{"formula": "BaBe₂As₂", "sg": "I4/mmm, #139", "case": "temperature: 300", "xc": "Boltzmann equation in PET-MAD, on a structure that the potential relaxed and DFT didn't", "average lattice thermal conductivity at 300 K from the Boltzmann transport equation with a machine-learned potential [W/(m·K)]": 6.95, "MLIP-BTE lattice thermal conductivity κ_L in the best-conducting direction at 300 K [W/(m·K)]": 8.60, "smallest eigenvalue of κ_lat (ML potential, phonon BTE, T = 300 K) [W/(m·K)]": 3.65, "κ_L,max/κ_L,min at 300 K (MLIP, BTE)": 2.36, "average isotopically pure lattice thermal conductivity at 300 K (BTE, machine-learning potential) [W/(m·K)]": 6.98, "mean ratio of phonon linewidth to phonon frequency at 300 K from the Boltzmann equation with MLIP force constants [%]": 1.36}
{"formula": "Sr2BeSb2", "sg": "Ibam", "case": "temperature: 300", "xc": "Boltzmann equation in PET-MAD, on a structure that the potential relaxed and DFT didn't", "average lattice thermal conductivity at 300 K from the Boltzmann transport equation with a machine-learned potential [W/(m·K)]": 3.29, "MLIP-BTE lattice thermal conductivity κ_L in the best-conducting direction at 300 K [W/(m·K)]": 3.83, "smallest eigenvalue of κ_lat (ML potential, phonon BTE, T = 300 K) [W/(m·K)]": 2.64, "κ_L,max/κ_L,min at 300 K (MLIP, BTE)": 1.45, "average isotopically pure lattice thermal conductivity at 300 K (BTE, machine-learning potential) [W/(m·K)]": 3.32, "mean ratio of phonon linewidth to phonon frequency at 300 K from the Boltzmann equation with MLIP force constants [%]": 0.99}
{"formula": "In₅As₃P₂", "sg": "C2, #5", "case": "temperature: 300", "xc": "Boltzmann equation in PET-MAD, on a structure that the potential relaxed and DFT didn't", "average lattice thermal conductivity at 300 K from the Boltzmann transport equation with a machine-learned potential [W/(m·K)]": 28.65, "MLIP-BTE lattice thermal conductivity κ_L in the best-conducting direction at 300 K [W/(m·K)]": 31.12, "smallest eigenvalue of κ_lat (ML potential, phonon BTE, T = 300 K) [W/(m·K)]": 25.19, "κ_L,max/κ_L,min at 300 K (MLIP, BTE)": 1.23, "average isotopically pure lattice thermal conductivity at 300 K (BTE, machine-learning potential) [W/(m·K)]": 28.70, "mean ratio of phonon linewidth to phonon frequency at 300 K from the Boltzmann equation with MLIP force constants [%]": 1.05}